Computed values

splitting of MoO(C2H4)Cl2* into co-products MoOCl2* and C2H4* on the (110) face of molybdenum / harmonic transition-state theory on optB88-vdW//rev-vdW-DF2 (remark: the same calculation in rev-vdW-DF2 missed its lab check on barriers; further bonds break past the saddle) / log10 of the forward rate constant in s⁻¹ (200 °C) 7.0 / log10 of the forward rate constant in s⁻¹ (300 °C) 8.1 / log10 of the forward rate constant in s⁻¹ (400 °C) 8.9 / log10 of the backward rate constant in s⁻¹ (300 °C, per site at unit coverages) 6.1
reaction Ru(tmm)* → Ru* + tmm* on Ru(10-11), tmm: trimethylenemethane / harmonic transition-state theory on RPBE//rev-vdW-DF2 (remark: an earlier saddle may be higher) / log10 of the forward rate constant in s⁻¹ (200 °C) 8.9 / log10 of the forward rate constant in s⁻¹ (300 °C) 9.6 / log10 of the forward rate constant in s⁻¹ (400 °C) 10.1 / log10 of the backward rate constant in s⁻¹ (300 °C, per site at unit coverages) 9.7